Computed values

Within WC, neutral H at an interstitial site (H$_{\mathrm{i}}$) in Ti$_{3}$AuAl$_{2}$ in P4/mmm (24-atom supercell, referenced to the pure elements) (remark: doubtful: it includes the strain energy of another functional's geometry) is found to have a defect formation energy of -0.3 eV.
Within r2SCAN+SOC, a neutral C vacancy (site 1 of 4) in Hf2Ti6C5 in Cm (26-atom cell, from the pure elements) (remark: doubtful: it includes the strain energy of another functional's geometry) is found to have a defect formation energy of 3.3 eV.
Within MACE-MPA-0 (machine-learned potential), a neutral Ir vacancy in Ru4IrNiAl4 in P4mm (40-atom supercell, referenced to the pure elements) is found to have a defect formation energy of 0.8 eV.
Within r²SCAN, a neutral Ta-on-Hf antisite defect (Ta$_{\mathrm{Hf}}$) in HfTa$_{2}$Nb$_{2}$ in R$\bar{3}$m (35-atom supercell, referenced to the pure elements) is found to have a defect formation energy of -0.2 eV.
Within GGA-PBEsol, a neutral He interstitial in Hf2FeSi2 in C2/m (30-atom cell, from the pure elements) is found to have a defect formation energy of 2.9 eV.
Neutral interstitial N (N$_{\mathrm{i}}$) in In$_{3}$GaAl$_{3}$N$_{7}$ in Cm (42-atom supercell, referenced to the pure elements) was studied in GGA-PBEsol, where its defect formation energy equals 3.6 eV.
Within HSE, neutral N at an interstitial site (N$_{\mathrm{i}}$) in La$_{2}$ScTe$_{2}$S$_{2}$ in I4/mmm (35-atom supercell, referenced to the pure elements) (remark: doubtful: it includes the strain energy of another functional's geometry) is found to have a defect formation energy of -2.4 eV.
Within r²SCAN, a neutral Sn-on-Cu antisite defect (Sn$_{\mathrm{Cu}}$) (site 1 of 2) in AgCu$_{4}$AuSn$_{2}$ in Amm2 (32-atom supercell, referenced to the pure elements) is found to have a defect formation energy of 1.5 eV.
Within HSE, a neutral Ga-on-Al antisite (site 2 of 2) in Ga3AlAs4 in R3m (48-atom cell, from the pure elements) (remark: doubtful: it includes the strain energy of another functional's geometry) is found to have a defect formation energy of 0.3 eV.
A neutral Bi-on-Ba antisite in Ba2Mg4Sn3Bi in P-4m2 (30-atom cell, from the pure elements) was studied in GGA-PBEsol, where its defect formation energy equals 2.9 eV.
Within LDA, a neutral vacant Se site (Va$_{\mathrm{Se}}$) in AgMnSe$_{2}$ in P$\bar{3}$m1 (36-atom supercell, referenced to the pure elements) (remark: doubtful: it includes the strain energy of another functional's geometry) is found to have a defect formation energy of 1.5 eV.
Within r²SCAN, a neutral Al vacancy (next to 4 Ag and 8 Al) in TiAgAl2 in P4mm (32-atom cell, from the pure elements) is found to have a defect formation energy of 0.3 eV.